{"compound": "isolated neutral Kr–Pb diatomic system", "system": "lowest of the calculated electronic states", "method": "scalar-relativistic r2SCAN", "ΔE from the lowest to the next-lowest electronic configuration found at R = 3 Å [eV]": 0.71, "ΔE from the lowest to the next-lowest electronic configuration found at R = 3.25 Å [eV]": 0.43}
{"compound": "hcp Ru(10-11) under a thin melt-quenched SiO2 layer", "system": "layer of 40 atoms per nm², mean of 2 samples, cut with its top layer 0.34 Å above the next, 105 Å² surface cell", "method": "r2SCAN", "remark": "a learned potential made the layer", "d(Ru–O), mean over bonds between added atoms and substrate [Å]": 2.16, "d(Ru–Si), mean over bonds between added atoms and substrate [Å]": 2.62}
{"compound": "Nb on W's site in free-standing monolayer WS2 (2H) under 2% biaxial tension", "method": "r2SCAN+rVV10", "remark": "such values missed their lab check", "charge-state transition level (+/0) referenced to the VBM [eV]": -0.29, "charge-state transition level (+/0) under the CBM [eV]": 1.76, "vacuum-referenced (+1/0) charge transition level [eV]": -6.10, "charge-state transition level (0/−) referenced to the VBM [eV]": 0.51, "charge-state transition level (0/−) under the CBM [eV]": 0.96, "vacuum-referenced (0/-1) charge transition level [eV]": -5.31}
{"compound": "amorphous WO3, OH coverage 4.1 nm⁻² (native WOx model)", "system": "reaction BuPO3H2 → PC4H11O3(H)* (in which the surface's O-H bond parts, with what it took from the surface in brackets; BuPO3H2 = butylphosphonic acid), surface cell area 1.46 nm², p = 10 Pa", "method": "transition-state theory on r2SCAN+rVV10", "remark": "this method missed its lab check on sticking probabilities; no saddle was found; one patch of a glass that a learned potential made; the product can fall back, so it assumes a further step that takes 1 s", "lg(r_net / s⁻¹) per site, competing pathways excluded, T = 150 °C": 3.6, "lg(r_net / s⁻¹) per site, competing pathways excluded, T = 250 °C": -0.2, "lg(r_net / s⁻¹) per site, competing pathways excluded, T = 350 °C": -2.9, "lg(r_net / s⁻¹) per site, competing pathways excluded, T = 450 °C": -4.8}